* Sr₂NiSi in P2₁/m: r2SCAN, from the optical spectrum plasma energy of the free electrons 1.71 eV
* Ca₅In₂Sb₆ in Pbam: DFT-HSE06 theoretical band gap 0.63 eV [lab value: band gap 0.64 eV (orthorhombic)]
* 9R Li in R-3m, (10-17) surface: r2SCAN+rVV10 surface energy 0.55 J/m2
* LiLa₃Ti₂O₉ in P2₁/c: r2SCANh static dielectric constant 36.2
* MgTi3N4 in Cmmm: linear response in r2SCAN electron-phonon coupling λ 0.61
* Hf₄NbGe₄ in Pnma: DFT-r2SCAN magnetic moment 0.00 μB/atom
* Mn₃As in Cmcm: r2SCAN, with independent particles film's extinction coefficient k at 365 nm 2.25, film's refractive index n at 365 nm 2.86
* Cu₂ZnSiTe₂S₂ in C2, (101) facet: DFT-r2SCAN surface energy 0.42 J/m2
* Ag₂HgSiTe₄ in I4̄2m: HSEsol formation energy -0.18 eV/atom
* Ba₂GdCu₃O₆ in P4/mmm: r2SCAN+U free path beyond which half of the heat is carried at 300 K by the Boltzmann equation in r2SCAN+U 13.9 nm, share of the heat-carrying phonons' scattering that is by four-phonon collisions at 300 K by the Boltzmann equation in r2SCAN+U 9.0 %
* MgBe₂Te₃ in Cmc2₁, (100) facet: DFT-r2SCAN surface energy 0.31 J/m2
* Lu₂AgHg in Fm3̄m, gap: HSE06, wavelength: 365, period: 100, width: 30, height: 150: Meep, on PBEsol wire-grid extinction ratio at 365 nm 22.7 dB, wire-grid transmittance at 365 nm 65 %